Computed values

compound & symmetry & case & functional & remark & substitution energy [eV] \\
\hline
rutile-type silica & - & Ag$_{Si}$, substituted fraction x = 1/8 & r2SCAN & doubtful & 11.21 \\
orthorhombic ordered Zr$_{0.5}$Ti$_{0.5}$Si & Pmn2$_1$ & Ga$_{Si}$ (next to 2 Si, 3 Ti and 4 Zr), substituted fraction x = 1/16 & PBEsol & - & 0.62 \\
SnGeSiN4 & P21/m & Ce substituting for Sn, 1 in 4 & PET-OMat-S (machine-learned potential) & - & -2.64 \\
tetragonal ordered Si$_{0.25}$Ge$_{0.75}$ & P$\bar{4}$m2 & P$_{Si}$, substituted fraction x = 1/8 & PBEsol & - & 0.54 \\
cubic Al$_2$LiRh & Fm$\bar{3}$m & Si$_{Al}$, substituted fraction x = 1/16 & BLYP & doubtful: it includes the strain energy of another functional's geometry & 0.86 \\
monoclinic zinc hexafluorostannate & Pm & Pb$_{Sn}$, substituted fraction x = 1/4 & PBE & - & 2.67 \\
monoclinic IrPt$_3$Si$_4$ & Pm & Co$_{Ir}$, substituted fraction x = 1/4 & PBE & - & 0.37 \\
tetragonal GeSiTi$_2$Y$_2$ & P4mm & Sn$_{Ge}$, substituted fraction x = 1/4 & PET-OMat-S (machine-learned potential) & - & 0.66 \\
monoclinic PdS$_6$WZr & Cm & Cl$_{S}$ (site 3 of 6), substituted fraction x = 1/18 & PBE+D3(BJ) & - & -0.64 \\
monoclinic AlInNa$_2$O$_{12}$Si$_4$ & C2 & Sr$_{Na}$ (site 2 of 2), substituted fraction x = 1/4 & AM05 & doubtful: it includes the strain energy of another functional's geometry & -0.13 \\
hexagonal sodium antimonide & - & Ca$_{Na}$ (11-fold site), substituted fraction x = 1/18 & RPBE & doubtful: it includes the strain energy of another functional's geometry & 0.06 \\
h-scandium nitride & - & O$_{N}$, substituted fraction x = 1/16 & r2SCAN & - & -2.63 \\
trigonal selenium & P3$_1$21 & Sb$_{Se}$, substituted fraction x = 1/27 & PBEsol & doubtful & -0.12 \\
WSSe & P-6m2 & Bi substituting for Se, 1 in 8 & LDA & doubtful: it includes the strain energy of another functional's geometry & 2.56 \\
nickel bromide & - & Te$_{Br}$ in a sheet, substituted fraction x = 1/24 & MACE-MPA-0 (machine-learned potential) & - & 0.88 \\
orthorhombic Al$_2$GaInSb$_4$ & Amm2 & Cd$_{Ga}$, substituted fraction x = 1/4 & PET-MAD-S 1.6 (machine-learned potential) & - & 0.28 \\
rhombohedral magnesium silicon nitride & R$\bar{3}$m & In$_{Mg}$, substituted fraction x = 1/7 & PBEsol & - & 6.03 \\
rhombohedral C$_5$Si$_4$Ti & R3m & P$_{Si}$ (site 2 of 4), substituted fraction x = 1/16 & PBEsol & - & 0.86 \\
triclinic GaIn$_2$Se$_3$ & P1 & Ge$_{Ga}$ (site 2 of 2), substituted fraction x = 1/6 & PBE+D3(BJ) & - & 1.43 \\
Mg3S2Se & P3m1 & Te substituting for S (site 2 of 2), 1 in 8 & PET-OMat-S (machine-learned potential) & - & 1.32 \\
Zn3S2Se & P3m1 & I substituting for Se (site 1 of 2), 1 in 8 & PBE & - & 2.10 \\
InGa2AlAs4 & R3m & Zn substituting for Ga (site 1 of 4), 1 in 12 & PBEsol & doubtful: it relaxed to a cell whose proportions differ from the given one's by over 8% & 0.69 \\
CdZn2O3 & P3m1 & In substituting for Cd (site 2 of 2), 1 in 6 & PBEsol & doubtful & -1.34 \\
Ge2Sn3 & C2/m & As substituting for Ge (site 1 of 2), 1 in 12 & SevenNet-0 (machine-learned potential) & - & -0.01 \\